exit-channel complex of the gas-phase Ta(CH3)3Cl2 + Zn(C2H5)2 → Ta(C2H5)(CH3)2Cl2 + Zn(C2H5)(CH3) ligand exchange, S = 0 by PW6B95-D3(BJ)//ωB97X-D3(BJ) (remark: not checked against measurements) => enthalpy at 298 K relative to the separated reactants -34.1 kJ/mol